Simulation summary

At the DFT (PBEsol) level, ordered CdS0.25Se0.75 (space group P-43m, #215) shows a lowest zone-center optical phonon frequency (negative if imaginary) of 40.48 cm-1, an isotropic average of the lattice thermal conductivity tensor at 300 K of 8.011 W/mK and a mean κ_lat of the monoisotopic crystal at T = 300 K of 8.235 W/mK.